Simulation summary

bare Si(100), with buckled dimers (p(2×2)) versus amorphous HfO2 with 6.7 OH per nm², initial uptake of AsH3 with no inhibitor, precursor at 10 Pa / transition-state theory on HSE06-D3(BJ)//r²SCAN+rVV10 (no better than guessing on published processes) (remark: r2SCAN+rVV10 missed its lab check on sticking probabilities; first steps on ideal surfaces, not a film's selectivity; one patch of a glass that a learned potential made; the limits are for a further step that takes 1 s or no time; this approach missed its lab check on selectivity; uptake on HfO2 may be too low) / lower limit of log10 of the uptake rate on bare Si over that on HfO2 (400 °C) 4.1 / lower limit of log10 of the uptake rate on bare Si over that on HfO2 (500 °C) 3.2 / lower limit of log10 of the uptake rate on bare Si over that on HfO2 (600 °C) 1.4 / upper limit of log10 of the uptake rate on bare Si over that on HfO2 (400 °C) 16.3 / upper limit of log10 of the uptake rate on bare Si over that on HfO2 (500 °C) 13.8 / upper limit of log10 of the uptake rate on bare Si over that on HfO2 (600 °C) 13.2